| crystal | symmetry | system | theory | remark | result |
|---|---|---|---|---|---|
| HfPdAu2 | Pmmn | (001) surface plane, 15.0 Å film | r²SCAN | - | D(E) averaged from about 0.2 eV below to about 0.2 eV above E_F 0.477 states/eV per atom |
| In2CuAu3Sn3 | P3m1 | - | PET-MAD-S 1.6 (machine-learned potential) | - | formation energy from the elements -0.13 eV per atom |
| MgZn2S3 | Cmc21 | neutral Zn vacancy, 48-atom cell | GGA-PBEsol | doubtful: the moment doesn't fit the electron count, so bands are partly filled on this k-mesh | total spin magnetic moment of the cell 0.743 μ_B; largest local spin magnetic moment μ_spin 0.131 μ_B |
| Sc2In3GaN6 | Pm | neutral scandium vacancy (V_Sc) (site 1 of 2), 24-atom cell | r2SCAN+D3(BJ)-ATM | - | total spin magnetic moment of the cell 3 μ_B; largest local spin magnetic moment μ_spin 0.521 μ_B |
| Ba2MgGa4Al3 | P-4m2 | neutral magnesium antisite on the barium site (Mg_Ba), 30-atom cell, from the pure elements | r²SCAN | - | formation energy E_f 2.66 eV |
| Cd4HgS2Se3 | Cm | - | r²SCAN | - | a-axis lattice constant 7.405 Å; lattice constant b 4.275 Å; c lattice constant 17.63 Å |
| Hg2Zn5S6Te | R3m | F substituting for S (site 2 of 6), 1 in 18 | HSE | doubtful | total spin magnetic moment of the cell 0.500 μ_B; largest local spin magnetic moment μ_spin 0.036 μ_B |
| ScZn2SbO6 | R3 | neutral interstitial oxygen (O_i), 40-atom cell, from the pure elements | MACE-MPA-0 (machine-learned potential) | - | formation energy E_f 1.82 eV |
| Pt3Ag5 | P4/mmm | - | r²SCAN | - | a-axis lattice constant 2.822 Å; c lattice constant 16.48 Å |
| zinc molybdate | P2/c | arsenic substituting for oxygen (As_O) (2-fold site), 1 in 16 | r²SCAN | - | total spin magnetic moment of the cell 1 μ_B |
| SrMg5In2 | Immm | (010) surface, 13.0 Å film | GGA-PBEsol | - | D(E) averaged from about 0.2 eV below to about 0.2 eV above E_F 0.455 states/eV per atom |
| Ag5Cu4 | Fmm2 | - | GGA-PBEsol | - | compression modulus 134 GPa |
| rock-salt GaTe | Fm-3m | Fe substituting for Ga, 1 in 27 | r²SCAN | - | a-axis lattice constant 5.854 Å; average distance from the dopant site to its 6 nearest neighbors 2.617 Å; relative change in volume per atom -0.728 % |
| AlICl6 | P21 | tellurium substituting for iodine (Te_I), 1 in 6 | rVV10 | - | total spin magnetic moment of the cell 1 μ_B; largest local spin magnetic moment μ_spin 0.319 μ_B |
| In5AlP5Sb | P3m1 | silicon substituting for phosphorus (Si_P) (site 2 of 5), 1 in 15 | r2SCAN+D3(BJ) | - | ΔE_sub 1.68 eV |
| Ga3Al4As7 | Cm | neutral arsenic vacancy (V_As) (site 6 of 7), 28-atom cell, from the pure elements | optB88-vdW | doubtful: it includes the strain energy of another functional's geometry | formation energy E_f 3.30 eV |
| TaCuGe | Pnma | (001) surface plane, 11.1 Å film | HSE | - | computed band gap 0.00 eV |
| LuBiO3 | Pnma | (100) surface, 12.2 Å film | WC | - | ionization energy 5.47 eV |
| La3IrNi2Zn3 | - | (10-10) film, about 12 Å thick (on the ordered crystal's own axes) | v2-sregTM | - | D(E) averaged from about 0.2 eV below to about 0.2 eV above E_F 0.733 states/eV per atom |
| YFBr2 | P63/mmc | ultrathin sheet, 3 layers | HSE06+D3 | - | cleaving energy 0.16 J/m2 |
| Cs2Sr2AsBi | P4mm | tin substituting for bismuth (Sn_Bi), 1 in 4 | GGA-PBEsol | - | computed largest eigenvalue gap in the neighborhood of the Fermi level 0.525 eV; computed HOMO-LUMO energy gap ΔE_HL 0.000 eV |
| Mn5Fe3Co4Sn2Si2 | I-42m | - | GGA-PBEsol | - | formation energy from the elements -0.11 eV per atom |
| MnIr2Co | I-4m2 | (100) surface plane, 7.3 Å film | GGA-PBEsol | doubtful | net spin moment 0.75 μB/atom |
| ScOF | P41212 | Cl substituting for O, 12.5% Cl | GGA-PBEsol | - | total spin magnetic moment of the cell 1 μ_B; largest local spin magnetic moment μ_spin 0.212 μ_B |